We ran PET-OMat-S (machine-learned potential) on Mn5Hg3S8 (space group P3m1) (remark: not the ground state) and found that its polycrystalline shear modulus in the Voigt-Reuss-Hill approximation is 16.48 GPa, its polycrystalline Young's modulus (Hill) is 45.05 GPa, its C11 is 78.18 GPa, its C12 is 46.83 GPa, its C13 is 42.07 GPa and its C33 is 89.73 GPa.
We ran PET-OMat-S (machine-learned potential) on MgCd2Hg2Se5 (space group R3m) and found that its polycrystalline shear modulus in the Voigt-Reuss-Hill approximation is 14.79 GPa, its polycrystalline Young's modulus (Hill) is 39.83 GPa, its C11 is 68.00 GPa, its C12 is 33.38 GPa, its C13 is 28.73 GPa and its C33 is 70.82 GPa.
When rhombohedral BaTiO3 (at a pressure of 16 GPa) is calculated with PET-OMAD-S (machine-learned potential), the polycrystalline shear modulus in the Voigt-Reuss-Hill approximation is 140.3 GPa, the polycrystalline Young's modulus (Hill) is 352.3 GPa, the isotropic Poisson ratio (VRH) is 0.256, the longitudinal acoustic velocity (polycrystalline average) is 8.000 km/s, the isotropic aggregate VS is 4.583 km/s and the Debye temperature from elastic constants is 669.7 K. In the lab, BaTiO3 (P4mm) at ambient pressure shows a shear modulus of 37 GPa (298 K), a Young's modulus of 110 GPa, a Poisson's ratio of 0.3 (ceramic, poled, 5.55 g/cm3), a longitudinal speed of sound of 5.5 km/s and a transverse speed of sound of 3160 m/s (298 K, poled ceramic, constant D).
When ZrPd5 (space group Cmmm) is calculated with EAM (force field), the polycrystalline shear modulus in the Voigt-Reuss-Hill approximation is 30.32 GPa, the polycrystalline Young's modulus (Hill) is 85.14 GPa, the isotropic Poisson ratio (VRH) is 0.404, the longitudinal acoustic velocity (polycrystalline average) is 4.217 km/s, the isotropic aggregate VS is 1.691 km/s and the Debye temperature from elastic constants is 225.0 K.
We ran MACE-MPA-0 (machine-learned potential) on CaInCl3 (space group Cmcm) and found that its polycrystalline shear modulus in the Voigt-Reuss-Hill approximation is 6.89 GPa, its polycrystalline Young's modulus (Hill) is 18.05 GPa, its isotropic Poisson ratio (VRH) is 0.310, its longitudinal acoustic velocity (polycrystalline average) is 2.941 km/s, its isotropic aggregate VS is 1.542 km/s and its Debye temperature from elastic constants is 165.3 K.
We ran SevenNet-l3i5 (machine-learned potential) on Mg4Sc4ZnNi (space group Cmmm) (remark: doubtful: it relaxed to a cell whose proportions differ from the given one's by over 8%) and found that its polycrystalline shear modulus in the Voigt-Reuss-Hill approximation is 19.56 GPa, its polycrystalline Young's modulus (Hill) is 51.91 GPa, its isotropic Poisson ratio (VRH) is 0.327, its longitudinal acoustic velocity (polycrystalline average) is 4.929 km/s, its isotropic aggregate VS is 2.498 km/s and its Debye temperature from elastic constants is 301.0 K.
When Sr2ZnO2ClBr (space group I4mm) is calculated with MACE-MPA-0 (machine-learned potential), the polycrystalline shear modulus in the Voigt-Reuss-Hill approximation is 23.97 GPa, the polycrystalline Young's modulus (Hill) is 58.32 GPa, the C11 is 100.4 GPa, the C12 is 62.11 GPa, the C13 is 15.53 GPa and the C33 is 23.77 GPa.
We ran PET-OMat-S (machine-learned potential) on Ba2YS3 (space group P-3m1) and found that its polycrystalline shear modulus in the Voigt-Reuss-Hill approximation is 32.30 GPa, its polycrystalline Young's modulus (Hill) is 80.60 GPa, its C11 is 89.80 GPa, its C12 is 25.63 GPa, its C13 is 39.54 GPa and its C33 is 92.25 GPa.
We ran SevenNet-0 (machine-learned potential) on Cu6Ag2Ge (space group Imm2) and found that its polycrystalline shear modulus in the Voigt-Reuss-Hill approximation is 26.87 GPa, its polycrystalline Young's modulus (Hill) is 74.71 GPa, its max. Γ phonon freq. (computed cell) is 204.8 cm-1, its energy relative to the composition-weighted average of Cu8Ge and Ag8Ge in their I4/mmm forms is 49.56 meV atom⁻¹, its isotropic Poisson ratio (VRH) is 0.390 and its longitudinal acoustic velocity (polycrystalline average) is 4.082 km/s.
We ran PET-OMat-S (machine-learned potential) on Ti2MoGa (space group P4/mmm) and found that its polycrystalline shear modulus in the Voigt-Reuss-Hill approximation is 57.76 GPa, its polycrystalline Young's modulus (Hill) is 151.6 GPa, its C11 is 220.2 GPa, its C12 is 113.1 GPa, its C13 is 91.05 GPa and its C33 is 191.3 GPa.
When CsVOCl4 (space group C2) is calculated with PBEsol, the polycrystalline shear modulus in the Voigt-Reuss-Hill approximation is 3.98 GPa, the polycrystalline Young's modulus (Hill) is 10.29 GPa, the isotropic Poisson ratio (VRH) is 0.292, the longitudinal acoustic velocity (polycrystalline average) is 2.133 km/s, the isotropic aggregate VS is 1.157 km/s and the Debye temperature from elastic constants is 127.7 K.
We ran PBEsol on YHfGa6 (space group P4/mmm) and found that its polycrystalline shear modulus in the Voigt-Reuss-Hill approximation is 41.27 GPa, its polycrystalline Young's modulus (Hill) is 107.4 GPa, its C11 is 152.6 GPa, its C12 is 59.52 GPa, its C13 is 61.47 GPa and its C33 is 140.8 GPa.
We ran PBEsol on Ca2AlAsO6 (space group Fm-3m) and found that its polycrystalline shear modulus in the Voigt-Reuss-Hill approximation is 130.0 GPa, its polycrystalline Young's modulus (Hill) is 316.9 GPa, its C11 is 330.7 GPa, its C12 is 116.3 GPa and its C44 is 147.9 GPa.
When IrCu8 (space group I4/mmm) is calculated with PET-MAD-S 1.6 (machine-learned potential), the polycrystalline shear modulus in the Voigt-Reuss-Hill approximation is 57.81 GPa, the polycrystalline Young's modulus (Hill) is 154.3 GPa, the C11 is 256.5 GPa, the C12 is 80.28 GPa, the C13 is 136.3 GPa and the C33 is 186.2 GPa.
We ran PET-OMAD-S (machine-learned potential) on HfSi (space group Fm-3m) and found that its polycrystalline shear modulus in the Voigt-Reuss-Hill approximation is 48.27 GPa, its polycrystalline Young's modulus (Hill) is 127.8 GPa, its C11 is 311.8 GPa, its C12 is 25.71 GPa, its C44 is 18.41 GPa and its isotropic Poisson ratio (VRH) is 0.324.
We ran PET-OMAD-S (machine-learned potential) on Ta3NbAu6 (space group Amm2) and found that its polycrystalline shear modulus in the Voigt-Reuss-Hill approximation is 58.09 GPa, its polycrystalline Young's modulus (Hill) is 157.5 GPa, its max. Γ phonon freq. (computed cell) is 191.4 cm-1, its energy relative to the composition-weighted average of Nb2Au3 and Ta2Au3 in their I4/mmm forms is -1.584 meV atom⁻¹, its isotropic Poisson ratio (VRH) is 0.356 and its longitudinal acoustic velocity (polycrystalline average) is 3.819 km/s.
We ran PET-OMat-S (machine-learned potential) on MgAu2Sn (space group Fm-3m) and found that its polycrystalline shear modulus in the Voigt-Reuss-Hill approximation is 5.23 GPa, its polycrystalline Young's modulus (Hill) is 15.33 GPa, its C11 is 77.89 GPa, its C12 is 74.67 GPa, its C44 is 10.87 GPa and its isotropic Poisson ratio (VRH) is 0.466.
When YPdP (space group F-43m) is calculated with PET-OMAD-S+D3(BJ) (machine-learned potential), the polycrystalline shear modulus in the Voigt-Reuss-Hill approximation is 41.44 GPa, the polycrystalline Young's modulus (Hill) is 111.4 GPa, the C11 is 163.4 GPa, the C12 is 97.27 GPa, the C44 is 48.20 GPa and the isotropic Poisson ratio (VRH) is 0.344.
We ran PBEsol on ZnCdHg2SeS2Te (space group Pm) and found that its polycrystalline shear modulus in the Voigt-Reuss-Hill approximation is 15.95 GPa, its polycrystalline Young's modulus (Hill) is 43.55 GPa, its max. Γ phonon freq. (computed cell) is 269.6 cm-1, its energy relative to the composition-weighted average of Cd2Hg2SeS2Te and Zn2Hg2SeS2Te in their Pm forms is 1.641 meV atom⁻¹, its isotropic Poisson ratio (VRH) is 0.365 and its longitudinal acoustic velocity (polycrystalline average) is 3.360 km/s.
When Ti3Pt3Ge2Si (space group P3m1) is calculated with PET-OMat-S (machine-learned potential), the polycrystalline shear modulus in the Voigt-Reuss-Hill approximation is 59.51 GPa, the polycrystalline Young's modulus (Hill) is 158.7 GPa, the C11 is 251.2 GPa, the C12 is 120.1 GPa, the C13 is 105.9 GPa and the C33 is 264.5 GPa.
When Ba2Ir2Zn (space group Immm) is calculated with PET-OMat-S (machine-learned potential), the polycrystalline shear modulus in the Voigt-Reuss-Hill approximation is 23.48 GPa, the polycrystalline Young's modulus (Hill) is 62.55 GPa, the isotropic Poisson ratio (VRH) is 0.332, the longitudinal acoustic velocity (polycrystalline average) is 3.159 km/s, the isotropic aggregate VS is 1.584 km/s and the Debye temperature from elastic constants is 179.2 K.
We ran PET-OMAD-S (machine-learned potential) on GaAl4N5 (space group Imm2) and found that its polycrystalline shear modulus in the Voigt-Reuss-Hill approximation is 111.4 GPa, its polycrystalline Young's modulus (Hill) is 280.0 GPa, its isotropic Poisson ratio (VRH) is 0.257, its hardness (Vickers, empirical estimate) is 16.82 GPa, its longitudinal acoustic velocity (polycrystalline average) is 9.397 km/s and its isotropic aggregate VS is 5.376 km/s.
When TaV2N (space group C2/m) is calculated with MACE-MPA-0 (machine-learned potential), the polycrystalline shear modulus in the Voigt-Reuss-Hill approximation is 74.83 GPa, the polycrystalline Young's modulus (Hill) is 197.7 GPa, the isotropic Poisson ratio (VRH) is 0.321, the longitudinal acoustic velocity (polycrystalline average) is 5.323 km/s, the isotropic aggregate VS is 2.735 km/s and the Debye temperature from elastic constants is 394.9 K.
When Mg3ZnGe2O8 (space group R-3m) is calculated with PBEsol, the polycrystalline shear modulus in the Voigt-Reuss-Hill approximation is 91.30 GPa, the polycrystalline Young's modulus (Hill) is 232.7 GPa, the C11 is 302.9 GPa, the C12 is 114.8 GPa and the C13 is 100.0 GPa.
When CaSc2O4 (space group P21/m) is calculated with rigid-ion Morse (force field), the polycrystalline shear modulus in the Voigt-Reuss-Hill approximation is 52.50 GPa, the polycrystalline Young's modulus (Hill) is 138.6 GPa, the isotropic Poisson ratio (VRH) is 0.320, the longitudinal acoustic velocity (polycrystalline average) is 7.521 km/s, the isotropic aggregate VS is 3.867 km/s and the Debye temperature from elastic constants is 546.8 K.
When B2CS (space group I-42d) is calculated with MACE-MPA-0 (machine-learned potential), the polycrystalline shear modulus in the Voigt-Reuss-Hill approximation is 123.2 GPa, the polycrystalline Young's modulus (Hill) is 307.1 GPa, the C11 is 321.2 GPa, the C12 is 121.5 GPa, the C13 is 151.9 GPa and the C33 is 327.0 GPa.
We ran PET-MAD-S 1.6 (machine-learned potential) on PdCu4Sn (space group F-43m) and found that its polycrystalline shear modulus in the Voigt-Reuss-Hill approximation is 36.45 GPa, its polycrystalline Young's modulus (Hill) is 99.50 GPa, its C11 is 160.7 GPa, its C12 is 103.8 GPa, its C44 is 42.98 GPa and its isotropic Poisson ratio (VRH) is 0.365.
When In3GaSb4 (space group I-42m) is calculated with PET-OMAD-S (machine-learned potential), the polycrystalline shear modulus in the Voigt-Reuss-Hill approximation is 20.94 GPa, the polycrystalline Young's modulus (Hill) is 54.01 GPa, the C11 is 60.69 GPa, the C12 is 33.78 GPa, the C13 is 33.60 GPa and the C33 is 62.10 GPa.
We ran PBEsol on LuInSb2O8 (space group Cm) and found that its polycrystalline shear modulus in the Voigt-Reuss-Hill approximation is 36.99 GPa, its polycrystalline Young's modulus (Hill) is 102.0 GPa, its isotropic Poisson ratio (VRH) is 0.379, its longitudinal acoustic velocity (polycrystalline average) is 5.489 km/s and its isotropic aggregate VS is 2.425 km/s.
When Sr2ScNbO6 (space group C2/m) is calculated with PBEsol, the polycrystalline shear modulus in the Voigt-Reuss-Hill approximation is 67.14 GPa, the polycrystalline Young's modulus (Hill) is 176.8 GPa, the isotropic Poisson ratio (VRH) is 0.316, the longitudinal acoustic velocity (polycrystalline average) is 6.905 km/s and the isotropic aggregate VS is 3.578 km/s.
We ran PET-OMAD-S (machine-learned potential) on AlVPd2 (space group P4/mmm) and found that its polycrystalline shear modulus in the Voigt-Reuss-Hill approximation is 79.83 GPa, its polycrystalline Young's modulus (Hill) is 209.3 GPa, its C11 is 273.1 GPa, its C12 is 119.5 GPa, its C13 is 158.2 GPa and its C33 is 244.5 GPa.
We ran PBEsol on BeHg2Se2Te (space group Imm2) and found that its polycrystalline shear modulus in the Voigt-Reuss-Hill approximation is 20.82 GPa, its polycrystalline Young's modulus (Hill) is 55.35 GPa, its isotropic Poisson ratio (VRH) is 0.329, its longitudinal acoustic velocity (polycrystalline average) is 3.322 km/s, its isotropic aggregate VS is 1.676 km/s and its Debye temperature from elastic constants is 188.9 K.